DFT results

Q: What does PET-OMat-S (machine-learned potential) give for Na3Sr3AsSb2 (P-62m)?
A: The lowest zone-centre optic mode frequency (negative when imaginary) is 79.65 cm^-1.

Q: What does r²SCAN give for Hf2ZrTiN4 (Pmmm)?
A: The atomic volume is 11 A^3/atom.

Q: What does GGA-PBEsol give for Nb2Co (I4/mcm) (+3% biaxial strain in the (110) plane)?
A: The lowest zone-centre optic mode frequency (negative when imaginary) is 126.5 cm^-1.

Q: What does r²SCAN give for GeSi7 (Cm) (under biaxial strain of -0.8% in the (001) plane) (remark: without LO-TO splitting)?
A: The maximum zone-center phonon frequency (no LO-TO splitting) is 517 cm^-1.

Q: What does LDA (VWN) give for NaYS2 (R-3m)?
A: The calculated minimum direct energy gap is 2.932 eV.

Task: estimate the r²SCAN+D3(BJ) result for LaBrI2 (Cmcm) (under biaxial strain of +3% in the (010) plane).
Answer: calculated band gap 2.8 eV

Q: What does optB88-vdW give for VMoPd (P4/nmm)?
A: The D(E) averaged from about 0.2 eV below to about 0.2 eV above E_F is 1.004 states/eV per atom.

Task: estimate the r²SCAN result for IrPtCu2Al4 (Cmm2).
Answer: D(E) averaged from about 0.2 eV below to about 0.2 eV above E_F 0.261 states/eV per atom

Task: estimate the r²SCAN+rVV10 result for Tl4Cu3AgS4 (I-42m).
Answer: average electron effective mass 0.31 m_0

Q: What does r²SCAN+SOC give for In4PbS3 (I4/mmm)?
A: The calculated band gap is 0.0 eV.

Q: What does AM05 give for HgSnSe (Cmme) (pressure: 6 GPa)?
A: The D(E) averaged from about 0.2 eV below to about 0.2 eV above E_F is 0.144 states/eV per atom.

Task: estimate the r²SCAN+rVV10 result for YScSe2 (P4/mmm).
Answer: formation energy from the elements -1.9 eV per atom

Task: estimate the vdW-DF3-opt2 result for TiNbWAl (P4mm) (pressure: 5 GPa).
Answer: atomic volume 16 A^3/atom

Q: What does HSE give for YCd2 (P6/mmm) (remark: without LO-TO splitting)?
A: The maximum zone-center phonon frequency (no LO-TO splitting) is 154 cm^-1.

Q: What does HISS+SOC give for LaIr (Cmcm)?
A: The D(E) averaged from about 0.2 eV below to about 0.2 eV above E_F is 0.178 states/eV per atom and the avg. Fermi velocity v_F is 2.860 10⁵ m/s.

Task: estimate the r²SCAN result for AgScSnS4 (Imma) (remark: without LO-TO splitting).
Answer: maximum zone-center phonon frequency (no LO-TO splitting) 357 cm^-1